{"compound": "monoclinic LiMnTiO4", "space_group": "No. 15", "method": "r2SCAN+U", "theoretical band gap [eV]": 1.65}